Relaxed structures from a DFT study of a Si vacancy near the interface of nitrided SiO2 on the polar faces of 4H-SiC

They can include metastable forms and reference structures, such as a clean host or a free molecule. Learned potentials proposed many of the starting structures, and made any amorphous part.

A periodic cell (C166H6N26O124Si243, charge -4), relaxed in HSE06:
565
Lattice="10.6704 11.089 0 -11.524 11.089 0 -0.4669 -0.38 26.8402" pbc="T T T"
C -3.534 11.788 0.572
C 7.566 11.788 0.56
C 3.291 7.291 0.716
C 0.207 7.946 0.708
C 1.61 13.146 0.739
C -9.487 13.156 0.727
C 2.869 18.379 0.71
C -0.216 19.033 0.691
C -0.963 2.945 0.817
C -4.761 6.519 0.779
C -1.391 14.027 0.832
C -5.187 17.607 0.769
C 1.216 5.062 0.888
N -2.722 8.786 0.918
N 8.376 8.782 0.887
N -5.69 9.563 0.903
N 5.397 9.56 0.879
N -0.552 10.969 0.927
N 10.551 10.972 0.896
C 0.795 16.143 0.878
N -1.845 5.826 1.03
N -8.642 10.249 0.956
N 2.449 10.246 0.965
N -6.514 12.466 0.956
N 4.586 12.462 0.953
N -4.425 14.697 1
N 6.675 14.695 0.997
N -7.327 15.375 0.998
N 3.776 15.368 0.998
N -2.272 16.911 1.019
Si -6.073 7.854 1.334
Si 5.03 7.855 1.323
Si -1.052 9.288 1.331
Si -3.998 10.004 1.297
Si 7.108 9.991 1.288
Si -1.791 12.225 1.347
Si 9.318 12.216 1.339
Si -1.474 20.374 1.344
Si -3.049 7.074 1.436
Si 1.996 8.549 1.363
Si -6.967 10.756 1.409
Si 4.147 10.752 1.401
Si -9.951 11.411 1.393
Si 1.155 11.409 1.395
Si -4.845 12.997 1.39
Si 6.266 12.984 1.39
Si -7.762 13.679 1.403
Si 3.345 13.675 1.402
Si -3.475 18.172 1.433
Si 1.565 19.634 1.361
Si 0.768 3.332 1.456
Si -2.316 4.131 1.469
Si 2.949 5.515 1.456
Si -0.159 6.248 1.499
Si 0.344 14.426 1.462
Si -2.745 15.238 1.476
Si -5.677 15.871 1.472
Si 5.421 15.861 1.469
Si 2.521 16.605 1.457
Si -0.58 17.344 1.497
C -6.101 7.774 3.231
C 4.988 7.773 3.222
C -0.972 9.24 3.235
C -3.969 10.031 3.213
C 7.124 10.019 3.176
C -9.949 11.478 3.248
C -1.84 12.225 3.239
C 9.268 12.228 3.207
C 1.571 19.573 3.225
C -1.394 20.326 3.211
C 0.749 3.337 3.312
C -2.263 4.086 3.324
C 2.884 5.565 3.316
C -0.119 6.289 3.342
C -3.117 7.057 3.302
C 1.991 8.496 3.251
C -6.96 10.731 3.282
C 4.145 10.731 3.275
C 1.153 11.467 3.273
C -4.812 12.946 3.27
C 6.293 12.938 3.269
C -7.81 13.679 3.284
C 3.292 13.676 3.285
C 0.323 14.422 3.317
C -2.689 15.185 3.33
C -5.664 15.92 3.326
C 5.435 15.915 3.326
C 2.463 16.648 3.314
C -0.532 17.376 3.319
C -3.553 18.151 3.277
Si 0.298 1.589 3.903
Si 2.453 3.826 3.936
Si -0.547 4.555 3.945
Si -3.535 5.324 3.946
Si 4.588 6.065 3.929
Si 1.594 6.785 3.929
Si -1.407 7.537 3.927
Si -4.401 8.297 3.888
Si 6.714 8.302 3.879
Si -7.411 9.003 3.906
Si 3.715 9.005 3.888
Si 0.724 9.738 3.895
Si -2.262 10.49 3.87
Si 8.839 10.485 3.902
Si -5.258 11.231 3.907
Si 5.872 11.214 3.915
Si -8.259 11.95 3.931
Si 2.866 11.955 3.916
Si -0.124 12.698 3.909
Si 7.999 13.42 3.927
Si -3.117 13.454 3.917
Si -6.1 14.184 3.925
Si 5.012 14.17 3.924
Si 2.031 14.92 3.937
Si 4.157 17.15 3.93
Si 1.158 17.884 3.928
Si 0.293 20.825 3.937
Si -0.971 15.674 3.961
Si -3.957 16.444 3.961
Si -1.831 18.636 3.975
C -10.178 9.785 5.698
C 8.681 10.623 5.665
C -1.88 18.445 5.732
C 0.301 1.609 5.784
C 2.447 3.839 5.814
C -0.545 4.574 5.819
C -3.539 5.339 5.821
C 4.574 6.064 5.81
C 1.588 6.791 5.814
C -1.404 7.538 5.809
C -4.385 8.283 5.789
C 6.69 8.282 5.776
C -7.35 8.982 5.8
C 3.704 9.002 5.79
C 0.727 9.73 5.788
C -2.261 10.48 5.771
C -5.248 11.228 5.801
C 5.809 11.223 5.805
C -8.221 11.994 5.813
C 2.848 11.962 5.804
C -0.126 12.681 5.795
C -3.113 13.441 5.803
C 7.989 13.479 5.809
C -6.094 14.185 5.807
C 5.01 14.179 5.806
C 2.027 14.918 5.814
C -0.952 15.627 5.828
C -3.998 16.402 5.83
C 4.161 17.146 5.811
C 1.167 17.875 5.807
Si 0.733 3.314 6.411
Si -2.266 4.09 6.415
Si 2.879 5.56 6.423
Si -0.124 6.299 6.418
Si -3.114 7.054 6.428
Si -6.093 7.782 6.427
Si 5.014 7.789 6.419
Si 2.012 8.51 6.43
Si -0.979 9.258 6.419
Si -3.973 10.001 6.414
Si 7.179 10.009 6.384
Si -6.975 10.723 6.414
Si 4.134 10.731 6.421
Si -9.959 11.403 6.381
Si 1.151 11.455 6.406
Si 9.255 12.143 6.374
Si -1.837 12.204 6.401
Si 6.296 12.934 6.416
Si -4.82 12.953 6.422
Si -7.792 13.689 6.42
Si 3.305 13.688 6.417
Si 0.312 14.417 6.417
Si -2.686 15.195 6.408
Si -5.672 15.91 6.43
Si 5.427 15.91 6.428
Si 2.439 16.664 6.418
Si -0.589 17.435 6.397
Si -3.492 18.16 6.404
Si 1.542 19.633 6.404
C -1.406 1.102 8.274
C 0.737 3.336 8.299
C -2.267 4.094 8.291
C -5.246 4.819 8.32
C 2.878 5.563 8.304
C -0.131 6.309 8.296
C -3.112 7.046 8.323
C -6.097 7.773 8.322
C 4.993 7.778 8.317
C -9.088 8.508 8.326
C 2.006 8.51 8.33
C -0.978 9.26 8.315
C -3.97 9.995 8.311
C 7.128 9.993 8.302
C -6.959 10.726 8.32
C 4.135 10.724 8.322
C 1.157 11.45 8.289
C -9.939 11.452 8.281
C -1.834 12.193 8.282
C 6.283 12.948 8.315
C -4.819 12.953 8.316
C -7.791 13.697 8.303
C 3.31 13.689 8.299
C 0.316 14.419 8.304
C -2.695 15.181 8.288
C -5.681 15.911 8.323
C 2.454 16.65 8.302
C -0.556 17.396 8.293
C -3.544 18.135 8.319
C -1.401 20.346 8.517
Si -1.006 2.816 8.855
Si -3.962 3.584 8.931
Si 1.165 5.087 8.886
Si -1.827 5.801 8.932
Si -4.825 6.545 8.944
Si -7.822 7.289 8.946
Si -2.686 8.773 8.939
Si -5.685 9.495 8.942
Si 5.441 9.498 8.935
Si -8.687 10.227 8.941
Si -11.649 10.936 8.907
Si -0.543 10.986 8.933
Si -3.54 11.722 8.931
Si 7.577 11.701 8.92
Si -6.533 12.452 8.934
Si 4.579 12.451 8.934
Si -9.493 13.148 8.877
Si 1.611 13.168 8.886
Si -1.431 13.935 8.861
Si -4.39 14.689 8.93
Si -7.378 15.414 8.949
Si 3.716 15.418 8.943
Si 0.728 16.199 8.88
Si -2.25 16.915 8.919
Si -5.233 17.642 8.935
Si -0.165 19.14 8.928
Si -3.066 19.873 8.916
Si 3.297 7.279 8.953
Si 0.295 8.02 8.95
Si 2.434 10.234 8.954
C -1.013 2.84 10.714
C -9.473 13.16 10.748
C -1.438 13.924 10.716
C -3.957 3.596 10.833
C 1.166 5.108 10.753
C -1.824 5.803 10.838
C -4.818 6.543 10.845
C -2.683 8.781 10.837
C 5.408 9.484 10.848
C -0.536 10.993 10.842
C -3.536 11.723 10.833
C 7.565 11.719 10.835
C -6.531 12.454 10.837
C 4.568 12.453 10.836
C 1.622 13.152 10.751
C -4.385 14.687 10.832
C 0.744 16.19 10.752
C -2.251 16.893 10.839
C -5.253 17.631 10.843
C -7.81 7.267 10.867
C 3.279 7.27 10.866
C 0.279 8.018 10.864
C 8.38 8.77 10.854
C -5.683 9.484 10.85
C -8.677 10.226 10.872
C 2.42 10.227 10.871
C -11.622 11.026 10.86
C -7.377 15.418 10.864
C 3.723 15.415 10.86
C -0.122 19.08 10.884
Si 0.732 3.328 11.131
Si 0.308 14.425 11.133
Si -1.379 1.142 11.429
Si -2.229 4.06 11.427
Si -3.106 7.047 11.43
Si -3.982 10.002 11.446
Si 7.121 9.991 11.448
Si -1.816 12.237 11.427
Si -4.827 12.965 11.431
Si 6.281 12.954 11.43
Si -2.656 15.163 11.425
Si -3.537 18.145 11.431
Si -1.406 20.369 11.394
Si -5.23 4.819 11.47
Si 2.845 5.54 11.482
Si -0.119 6.274 11.48
Si -6.113 7.75 11.485
Si 4.99 7.753 11.482
Si -9.117 8.488 11.484
Si 1.986 8.494 11.48
Si -0.98 9.282 11.468
Si -6.967 10.724 11.453
Si 4.143 10.723 11.452
Si -9.942 11.487 11.494
Si 1.164 11.484 11.495
Si -7.822 13.688 11.453
Si 3.282 13.687 11.453
Si -5.658 15.915 11.469
Si 2.417 16.631 11.479
Si -0.54 17.37 11.48
C 0.734 3.328 12.86
C 0.307 14.415 12.862
C -1.375 1.177 13.341
C -3.097 7.061 13.3
C -3.988 10.011 13.338
C 7.104 10.014 13.346
C -1.797 12.26 13.332
C -4.84 12.974 13.308
C 6.255 12.975 13.309
C -3.526 18.143 13.308
C -2.195 4.052 13.354
C -5.191 4.833 13.394
C 2.824 5.502 13.429
C -0.129 6.252 13.442
C -6.128 7.722 13.416
C 4.968 7.721 13.415
C -9.125 8.485 13.384
C 1.966 8.484 13.374
C -0.986 9.313 13.384
C -6.961 10.712 13.354
C 4.134 10.713 13.352
C -7.836 13.702 13.372
C 3.261 13.702 13.369
C -2.62 15.138 13.353
C -5.617 15.92 13.395
C 2.397 16.59 13.429
C -1.412 20.402 13.368
C -9.93 11.509 13.502
C 1.163 11.506 13.492
C -0.557 17.334 13.451
Si 0.356 1.837 13.881
Si -2.691 2.358 13.918
Si 2.209 3.734 13.874
Si -0.374 4.379 13.883
Si -3.432 5.331 13.913
Si -1.419 7.582 13.945
Si -7.415 8.984 13.928
Si 3.686 8.982 13.921
Si -2.296 10.557 13.934
Si 8.808 10.551 13.928
Si 5.829 11.25 13.935
Si -5.272 11.252 13.933
Si -0.069 12.931 13.884
Si -3.117 13.45 13.912
Si 1.782 14.826 13.874
Si -0.801 15.473 13.884
Si -3.856 16.422 13.918
Si -1.844 18.679 13.937
Si -6.547 5.963 14.045
Si 4.553 5.963 14.044
Si -4.399 8.265 13.96
Si 6.703 8.266 13.961
Si -10.388 9.745 14.05
Si -8.194 11.977 14
Si 2.907 11.979 13.996
Si -6.104 14.218 13.978
Si 4.994 14.216 13.977
Si 1.566 6.73 14.073
Si 0.717 9.746 14.056
Si 1.136 17.823 14.073
C 0.732 3.304 15.173
C 0.306 14.386 15.175
H -4.377 8.263 15.442
H 6.707 8.257 15.444
O -3.14 5.459 15.533
O 3.484 8.94 15.549
O -3.562 16.534 15.54
O -2.719 2.199 15.564
O -7.602 8.94 15.558
O -2.546 10.74 15.575
O 8.549 10.743 15.575
O -7.881 12.063 15.63
O 3.21 12.063 15.626
O -3.134 13.282 15.557
O 4.547 5.676 15.694
N -1.586 7.778 15.666
N -5.222 11.503 15.684
N 5.868 11.505 15.686
N -6.146 14.195 15.749
N 4.943 14.197 15.749
O 4.126 16.769 15.695
N -2.011 18.866 15.664
N 0.734 9.433 15.811
N 0.309 20.521 15.812
N 1.626 6.8 15.863
N 1.204 17.887 15.865
Si -3.602 11.848 16.173
Si 7.493 11.846 16.172
H 0.716 3.28 16.262
Si -8.97 8.444 16.27
Si 2.126 8.442 16.272
Si -6.464 12.558 16.277
Si 4.628 12.559 16.277
H 0.291 14.358 16.263
Si -2.107 6.325 16.419
Si -2.53 17.413 16.416
O -0.742 5.451 16.713
Si -0.615 8.778 16.687
Si -6.51 15.584 16.72
Si 4.586 15.586 16.721
O -1.165 16.537 16.714
Si -1.041 19.865 16.684
Si 0.606 6.267 17.173
Si 0.182 17.358 17.173
O -4.976 5.177 17.712
O -2.874 6.773 17.744
O 0.026 7.691 17.724
O -5.405 16.266 17.71
O -3.3 17.862 17.741
O -0.402 18.779 17.726
O -8.525 8.446 17.808
O 2.573 8.45 17.808
O -1.312 9.698 17.826
O -3.605 11.96 17.757
O 7.487 11.957 17.757
O -7.594 15.021 17.838
O 3.503 15.025 17.841
O -1.739 20.786 17.825
O -6.616 12.606 17.899
O 4.472 12.607 17.899
Si -4.218 6.349 18.513
Si -4.641 17.436 18.511
O 1.151 5.669 18.609
O 0.728 16.756 18.608
O -5.132 7.675 18.695
O 5.967 7.671 18.7
Si -7.522 13.672 18.742
Si 3.571 13.675 18.744
O 0.28 0.666 18.825
O -0.149 11.755 18.826
O -9.008 13.078 18.953
O 2.084 13.082 18.953
Si -1.083 10.48 19.212
Si -1.508 21.568 19.209
Si -8.638 8.862 19.342
Si 2.461 8.865 19.343
O -5.068 10.34 19.303
O 6.032 10.336 19.307
Si -3.902 11.471 19.252
Si 7.197 11.469 19.252
O -9.028 10.43 19.387
O 2.068 10.433 19.387
Si -9.805 11.838 19.565
Si 1.291 11.841 19.566
Si -5.566 8.843 19.729
Si 5.535 8.839 19.733
O -2.526 10.837 19.768
O 8.574 10.84 19.768
O -3.656 5.814 19.925
O -4.08 16.893 19.919
Si 0.675 6.389 20.022
O -7.155 8.78 19.967
O 3.943 8.78 19.967
Si 0.252 17.473 20.021
O -0.962 6.214 20.121
O 1.425 7.85 20.08
O -4.11 12.812 20.125
O 6.983 12.811 20.122
O -1.385 17.299 20.122
O 1 18.934 20.084
O -6.907 13.864 20.216
O 4.183 13.865 20.22
O -0.379 9.841 20.565
O -0.803 20.928 20.561
Si -2.297 5.51 20.747
Si -2.721 16.598 20.746
O -2.18 3.881 20.839
O -2.603 14.968 20.848
O -4.89 8.472 21.139
O 6.205 8.468 21.145
O -10.113 11.981 21.161
O 0.981 11.983 21.162
Si -3.189 2.699 21.323
Si -3.615 13.789 21.328
O 1.177 5.687 21.396
O 0.757 16.764 21.393
Si -6.402 13.697 21.739
Si 4.695 13.693 21.74
Si -10.89 10.705 21.83
Si 0.205 10.708 21.832
O -4.985 14.474 21.873
O 6.112 14.472 21.871
O -2.533 6.1 22.221
O -3.47 10.406 22.158
O 7.623 10.409 22.154
O -6.072 12.168 22.176
O 5.023 12.163 22.169
O -2.967 17.196 22.214
O -2.466 1.832 22.483
Si -4.481 9.206 22.501
Si 6.619 9.206 22.505
O -2.898 12.919 22.491
O -7.542 14.208 22.74
O -0.575 0.078 22.767
O -9.835 9.945 22.793
O 1.261 9.948 22.794
O -1.002 11.169 22.773
O 3.56 14.2 22.752
Si 1.282 5.788 23.005
Si -2.562 11.422 23.013
Si 8.536 11.422 23.009
Si 0.853 16.869 23.002
O -5.755 9.824 23.264
O 5.342 9.823 23.266
O -3.756 8.138 23.419
O 7.349 8.143 23.425
O 1.835 4.371 23.506
Si -3.362 6.589 23.5
O 2.322 6.928 23.462
O 1.42 15.458 23.511
Si -3.792 17.679 23.497
O 1.885 18.016 23.459
Si -6.227 11.333 23.558
Si 4.874 11.334 23.556
O -4.687 5.686 23.695
O -5.127 16.787 23.68
O -0.537 17.179 23.744
O -0.101 6.114 23.757
O -7.789 11.308 23.869
O 3.31 11.31 23.869
Si 3.178 3.663 24.026
Si 2.759 14.749 24.036
Si -9.06 10.373 24.163
Si 2.04 10.376 24.162
O -6.517 7.312 24.615
O 4.578 7.318 24.641
O -2.918 11.096 24.569
O 8.179 11.1 24.563
O 4.188 4.689 24.752
Si -5.809 5.869 24.838
Si 5.284 5.87 24.833
O -2.449 6.547 24.806
Si -8.107 7.526 24.791
Si 2.989 7.53 24.8
O -5.374 11.96 24.796
O 5.726 11.968 24.788
O 3.776 15.767 24.765
O -2.881 17.613 24.801
O -8.529 9.061 24.908
O 2.563 9.064 24.911
O -8.883 13.631 25.05
Si -0.97 6.049 25.128
O -10.009 11.243 25.117
O 1.091 11.24 25.125
O 2.212 13.632 25.063
Si -1.397 17.128 25.124
O -0.043 2.178 25.224
O -0.474 13.252 25.24
O -2.806 2.355 25.354
O -3.235 13.438 25.367
O -1.127 4.47 25.473
Si 7.184 11.951 25.548
O -1.55 15.546 25.473
Si -3.916 11.948 25.551
Si 1.429 1.666 25.707
Si 1.003 12.751 25.715
Si -1.355 2.911 25.856
Si -1.784 13.996 25.866
O 2.558 6.728 26.14
O -0.297 7.144 26.146
O 2.16 17.803 26.132
O -0.712 18.223 26.126
O -5.014 5.907 26.226
O -5.445 16.973 26.218
H 0.789 4.69 26.64
H 0.378 15.756 26.629
